Calculated properties

Crystal & Symmetry & Case & Functional & Formation energy of a surface O vacancy [eV] \\
\hline
CuVO4 & C2/c & element: O & r2SCAN+U & 0.80 \\
BiNb3O10 & P-1, triclinic & element: O & DFT (r2SCAN) & -0.53 \\
V5O12 & P21/c & - & r2SCAN+U & 1.34 \\
Mg2CrWO6 & P1, triclinic & - & r2SCAN+U & 4.34 \\
BiFeO4 & Pnc2, orthorhombic & - & r2SCAN+U & 0.23 \\
TiV4O12 & P213 & element: O & DFT (r2SCAN) & 0.40 \\
PbVO4 & C2/c, monoclinic & element: O & r2SCAN+U & 2.67 \\
NaBiO3 & Pn-3, cubic & - & DFT (r2SCAN) & -0.24 \\
LiLa2FeO6 & R-3, rhombohedral & element: O & r2SCAN+U & 0.87 \\
BiMgTaO6 & P4_2nm, tetragonal & element: O & DFT (r2SCAN) & -1.21 \\
MgNi2O4 & Imma, orthorhombic & element: O & r2SCAN+U & 1.20 \\
PbMgO3 & R-3, rhombohedral & element: O & DFT (r2SCAN) & 1.32 \\